A (111)-oriented surface of cubic MoSrO₃ (Mo-terminated, with SrO₃ beneath) was studied in r2SCAN meta-GGA, where its electron work function equals 3.56 eV.
A (100)-oriented surface of Ta₃Si in P4₂/n (Ta-terminated, with Si and Ta beneath) was studied in r2SCAN meta-GGA, where its electron work function equals 4.10 eV.
A (100)-oriented surface of Ag₃PdSc₄ in P4/mmm (terminated by 2 Ag (out of PdAg₃), with 4 Sc beneath) was studied in r2SCAN meta-GGA, where its electron work function equals 3.78 eV.
Within r2SCAN meta-GGA, a (101)-oriented surface of Cu₆BaAs₂ in P4/mmm (terminated by half a plane of As, with Cu beneath) is found to have an electron work function of 4.76 eV.
The (10-11) surface of Sr3CrN3 in P63/m (ending in Sr over Sr and N) was studied in r2SCAN meta-GGA, where its electron work function equals 2.52 eV.
Within r2SCAN meta-GGA, a (011)-oriented surface of HfMnZnS₄ in Imma (terminated by half a plane of S, with S beneath) is found to have an electron work function of 6.32 eV.
A (041)-oriented surface of VBaN₂ in Cmce (Ba-terminated, with half a plane of N and 2 N beneath) was studied in r2SCAN meta-GGA, where its electron work function equals 1.94 eV.
Within r2SCAN meta-GGA, the (101) surface of EuPd2Sb2 in P4/nmm (ending in half a plane of Eu over PdSb) is found to have an electron work function of 3.14 eV.
A (011)-oriented surface of AlZn₂SrGe in Imm2 (Zn-terminated, with Zn and Ge beneath) was studied in r2SCAN meta-GGA, where its electron work function equals 4.20 eV.
Within r2SCAN meta-GGA, a (10-11)-oriented surface of Sc₂CaS₃ in P-3m1 (S-terminated, with Sc beneath) is found to have an electron work function of 3.83 eV.
A (001)-oriented surface of orthorhombic Np (Np-terminated, with Np and Np beneath) was studied in r2SCAN meta-GGA, where its electron work function equals 3.55 eV.
A (100)-oriented surface of Sn₃Zn₄MgSr₂ in P-4m2 (SrMgZn₂Sn-terminated, with SrZn₂Sn₂ beneath) was studied in r2SCAN meta-GGA, where its electron work function equals 3.68 eV.